{"formula": "monoclinic lithium bismuth oxide LiBiO2", "sg": "C2/c", "xc": "GGA-PBEsol", "remark": "doubtful", "∠(a, c) of the conventional cell [°]": 130.0}
{"formula": "monoclinic Pt4Te4SSe3", "sg": "Cm", "xc": "rVV10", "remark": "doubtful", "∠(a, c) of the conventional cell [°]": 91.02}
{"formula": "NaC2N2Br", "sg": "C2/m", "xc": "GGA-PBEsol", "remark": "doubtful", "∠(a, c) of the conventional cell [°]": 92.02}
{"formula": "monoclinic LiC2Se2", "sg": "C2/m", "xc": "HSE", "remark": "doubtful: two programs disagree under PBEsol", "∠(a, c) of the conventional cell [°]": 101.9}